adsorbed AsH$_3$ on the distorted bare c-TaN(100) surface, undissociated, 0.65 molecules/nm² / rev-vdW-DF2 (remark: the thin slab distorts; the surface is metastable, as it has a lower form; at best metastable, as a reacted form is lower in r2SCAN+rVV10) / shortest interfacial As-Ta bond, adsorbate As to substrate Ta 2.72 angstrom